First-principles data

compound & space group & system & functional & surface energy per unit area [J m-2] \\
\hline
monoclinic intermetallic Pd$_{6}$Ag$_{5}$Sn & P2/m, no. 10 & (121) facet & RPBE & 0.81 \\
LaGeBO5 & P31 & (11-20) surface & r2SCAN & 0.82 \\
monoclinic intermetallic Li$_{6}$Ba$_{2}$Mg & C2/m, no. 12 & (11$\bar{1}$) facet & r²SCAN+rVV10 & 0.49 \\
orthorhombic CuCdAlS$_{3}$ (copper cadmium aluminum sulfide) & C222$_{1}$, no. 20 & (110) facet & r2SCAN & 0.50 \\
orthorhombic Hf$_{3}$Zr$_{6}$O (hafnium zirconium oxide) & Cmc2$_{1}$, no. 36 & (100) facet & r2SCAN & 1.92 \\
Nb$_{4}$SiC$_{3}$ MAX phase & - & (10$\bar{1}$1) facet & r2SCAN & 2.08 \\
hexagonal Hf$_{4}$SnN$_{3}$ (hafnium tin nitride) & P6$_{3}$/mmc, no. 194 & (10$\bar{1}$2) facet & r2SCAN & 1.77 \\
CaAgP & P63/mmc & (11-22) surface & r2SCAN & 0.92 \\
monoclinic Cu$_{2}$Ga$_{2}$TeSe$_{3}$ & C2, no. 5 & (110) facet & r²SCAN+rVV10 & 0.58 \\
triclinic Bi$_{15}$PdSc$_{16}$S$_{48}$ (bismuth palladium scandium sulfide) & P1, no. 1 & (1$\bar{1}$0) facet & r2SCAN & 0.37 \\
orthorhombic intermetallic Mn$_{2}$Fe$_{3}$Al$_{3}$ & Immm, no. 71 & (112) facet & r2SCAN & 1.95 \\
triclinic HfZr$_{3}$O$_{8}$ (hafnium zirconium oxide) & P1, no. 1 & (001) facet & r2SCAN & 1.59 \\
orthorhombic PtGeS & Pca2$_{1}$, no. 29 & (010) facet & r²SCAN+rVV10 & 1.01 \\
Rh2HfGa & I4/mmm & (213) surface & r2SCAN & 2.10 \\
triclinic PbCuAsO$_{4}$ & P$\bar{1}$, no. 2 & (010) facet & r2SCAN & 0.31 \\
WC-type MoN & P$\bar{6}$m2, no. 187 & (10$\bar{1}$1) facet & r2SCAN & 1.79 \\